Compound & Symmetry & System & Theory & Remark & Transition level above the valence band top at +2% biaxial strain in the (001) plane (+3/+2) [eV] \\
\hline
ordered Hf0.5Zr0.5O2 & Pc, #7 & (W_{Hf}–V_{O}) defect complex, ordered alloy, lowest-energy configuration for each charge state & HSE06 & the spin is unsure; the supercell may bias an open shell's anisotropy; its two charges lie on unlike sites or axes; it may have changed its form; not checked against measurements & 3.410 \\